formula; space group; system; theory; remark; result
cobalt metal (Co); P6_3/mmc; cleavage through a sheet of Si on Co sites in the (0001) plane, Si coverage 4.78 atoms nm⁻² or 1 per 4 primitive 1×1 cells, no net cell charge, cleavage through a 1.98 Å interlayer gap; DFT-PBEsol; -; "largest atomic magnetic moment (at a rigid opening of 2.2 Å) 1.76 μB; largest atomic magnetic moment (rigidly separated, far apart) 1.76 μB"
ruthenium monoaluminide (RuAl); Pm-3m; free-standing 0.21 nm thick (110) film, number of atomic layers N = 1; RPBE on rescaled r2SCAN geometries; -; "largest atomic magnetic moment 1.36 μB; lowest atomic magnetic moment (negative if opposed to the largest) -0.03 μB; net sum of the atomic magnetic moments (per 2-atom cell) 1.33 μB"
rhodium aluminide (RhAl); Pm-3m; free-standing 1.04 nm thick (100) film, 7-layer slab, Al-terminated on both sides; DFT-r2SCAN; "the relaxation wasn't fully converged; magnetic here, unlike the bulk, perhaps spuriously; functionals differ widely on its moments"; "largest atomic magnetic moment 0.27 μB; lowest atomic magnetic moment (negative if opposed to the largest) 0.00 μB; net sum of the atomic magnetic moments (per 7-atom cell) 0.83 μB"
niobium metal (Nb); Im-3m; free-standing 1.34 nm diameter [110] nanowire, periodic cell containing 36 atoms; RPBE on rescaled r2SCAN geometries; functionals differ widely on its moments; "largest atomic magnetic moment 0.09 μB; lowest atomic magnetic moment (negative if opposed to the largest) -0.01 μB; net sum of the atomic magnetic moments (per 36-atom cell) 0.79 μB"